First-principles data

Compound & Symmetry & Case & Theory & Result \\
\hline
CaCoN & P42/mmc & double counting: fixed, bands: pbesol, kelvin: 600 & PBEsol+DMFT at 600 K with a fixed double counting, paramagnetic & paramagnet's gap by DMFT 0.0 eV; mass enhancement by DMFT 4.27; electronic heat capacity coefficient γ by DMFT, per formula unit 31.6 mJ/(mol K²); paramagnet's largest lasting local moment along one axis by DMFT 1.25 μB; largest instantaneous local moment along one axis by DMFT 1.71 μB \\
Ti3Mn3Ge2Si & P-62m & double counting: fixed, kelvin: 600 & PBEsol+DMFT at 600 K with a fixed double counting, paramagnetic & paramagnet's gap by DMFT 0.0 eV; mass enhancement by DMFT 3.10; electronic heat capacity coefficient γ by DMFT, per formula unit 84.3 mJ/(mol K²); lasting local moment by DMFT 1.70 μB; instantaneous local moment by DMFT 2.56 μB \\